DFT results

Crystal & Space group & System & observed & Method & Result \\
\hline
cesium oxide & P6$_3$/mmc, #194 & - & Cs2O (R-3m): density 4.65 g/cm³ & PBE & density 4.823 g/cm³; mean distance to the nearest neighbour 3.133 Å; lattice constant a 4.971 Å; lattice constant c 9.066 Å; mean distance from the O site to its 3 nearest neighbours 2.870 Å \\
ordered Ga$_{0.5}$Al$_{0.5}$Sb & P3m1, #156 & +1% strain applied along the [1$\bar{1}$00] axis & - & HSE06@PBE & calculated band gap 0.74 eV \\